Simulation summary

[optB88-vdW//rev-vdW-DF2] decomposition of surface-bound CH3F to surface-bound CH3 and fluorine adatom on Mo(111) (remark: not checked against measurements): energy of reaction with all species adsorbed separately = -2.17 eV